With r²SCAN+U, we obtain for CoUO4 (space group Imma) a density of 8.12 g/cm³ and an energy above competing phases of -22 meV/atom.

With r²SCAN+D4, we obtain for Si2H3F5 (space group R3m) a density of 1.74 g/cm³ and an energy above competing phases of 29 meV/atom.

Calculations on Cu2MgO4 (space group Fd-3m) with DFT-r2SCAN yield a density of 5.01 g/cm³, an energy above competing phases of 24 meV/atom and a cohesive energy of 4.25 eV/atom.

With DFT-r2SCAN, we obtain for GdO(OH) (space group P-421m) a density of 7.16 g/cm³, an energy above competing phases of -31 meV/atom and a cohesive energy of 5.80 eV/atom.